First-principles data

1. La₄AgAu₃ in Pm, #6: r2SCAN number of electrons in occupied 5d states per La atom 2.2, mean energy of the filled lanthanum 5d states measured from the Fermi level -2.03 eV, number of electrons in occupied 4f states per La atom 0.1, mean energy of the filled lanthanum 4f states measured from the Fermi level -2.13 eV, number of electrons in occupied 4d states per Ag atom 9.7, mean energy of the filled silver 4d states measured from the Fermi level -5.33 eV
2. PtCrSnO6 in P42nm: r2SCAN number of electrons in occupied 5d states per Pt atom 7.5, centre of gravity of the occupied Pt 5d states with respect to the top of the valence band -4.22 eV, number of electrons in occupied 3d states per Cr atom 4.0, centre of gravity of the occupied Cr 3d states with respect to the top of the valence band -3.12 eV, number of electrons in occupied 5s states per Sn atom 0.6, centre of gravity of the occupied Sn 5s states with respect to the top of the valence band -7.45 eV
3. LiAuCm4O8 in Cmmm: r2SCAN number of electrons in occupied 2p states per O atom 4.9, centre of gravity of the occupied O 2p states with respect to the top of the valence band -3.12 eV
4. C₁₇H₁₃NO₂ in P2₁, #4: r2SCAN+rVV10 number of electrons in occupied 2p states per N atom 3.6, centre of gravity of the occupied N 2p states with respect to the top of the valence band -2.97 eV
5. Hg₃Nb₂(SO₄)F₁₀ in Fdd2, #43: r2SCAN+rVV10 number of electrons in occupied 5d states per Hg atom 9.9, centre of gravity of the occupied Hg 5d states with respect to the top of the valence band -4.79 eV, number of electrons in occupied 4d states per Nb atom 2.2, centre of gravity of the occupied Nb 4d states with respect to the top of the valence band -5.81 eV, number of electrons in occupied 3p states per S atom 1.2, centre of gravity of the occupied S 3p states with respect to the top of the valence band -7.48 eV
6. SrCu₉Ga₄ in I4/mcm, #140: r2SCAN number of electrons in occupied 3d states per Cu atom 9.7, mean energy of the filled copper 3d states measured from the Fermi level -3.17 eV, number of electrons in occupied 4s states per Ga atom 1.4, mean energy of the filled gallium 4s states measured from the Fermi level -6.65 eV, number of electrons in occupied 4p states per Ga atom 2.8, mean energy of the filled gallium 4p states measured from the Fermi level -3.26 eV
7. TiTe in I4₁md, #109: r2SCAN number of electrons in occupied 3d states per Ti atom 3.1, mean energy of the filled titanium 3d states measured from the Fermi level -1.98 eV, number of electrons in occupied 5s states per Te atom 1.7, mean energy of the filled tellurium 5s states measured from the Fermi level -12.68 eV, number of electrons in occupied 5p states per Te atom 4.4, mean energy of the filled tellurium 5p states measured from the Fermi level -4.45 eV
8. CH2N4 in P1: r2SCAN+rVV10 number of electrons in occupied 2p states per C atom 2.6, centre of gravity of the occupied C 2p states with respect to the top of the valence band -4.45 eV, number of electrons in occupied 1s states per H atom 0.6, centre of gravity of the occupied H 1s states with respect to the top of the valence band -6.54 eV, number of electrons in occupied 2p states per N atom 3.4, centre of gravity of the occupied N 2p states with respect to the top of the valence band -3.40 eV